Calculated properties

Within LAK, Ti2W4CN5 (P3m1) (remark: doubtful: it includes the strain energy of another functional's geometry) is found to have a ΔH_f of -0.60 eV per atom.

LaPd4Pt (Cmmm) was studied in DFT-HSE06, where its density of states within about 0.2 eV of the Fermi energy equals 0.501 states/eV per atom.

ordered CaSi1.5Ge0.5O5 (P-1) was studied in TM, where its computed band gap equals 4.47 eV.

Pd2Tl3 (P-3m1) (-1.6% biaxial strain in the (10-10) plane) was studied in DFT-HSE06, where its cell volume per atom equals 22.0 Å3/atom.

HfRe (Pm-3m) was studied in DFT-PBEsol, where its cell volume per atom equals 17.0 Å3/atom.

Zr2CAs (R3m) was studied in TPSS, where its density of states within about 0.2 eV of the Fermi energy equals 0.668 states/eV per atom and its average Fermi velocity equals 3.534 10⁵ m/s.

Experimentally, Y2S3 (monoclinic, P21/m) has a density of 3.87 g/cm³ (theoretical density). yttrium sulfide (P-3m1) was studied in DFT-r2SCAN, where its lattice parameter a equals 4.335 Å, its c-axis length equals 7.223 Å, its density equals 3.871 g/cm³ and its mean nearest-neighbour (NN) spacing equals 2.725 Å.

CaSiSeO6 (P312) was studied in DFT-r2SCAN (remark: without LO-TO splitting), where its ω_max(Γ) equals 789 1/cm.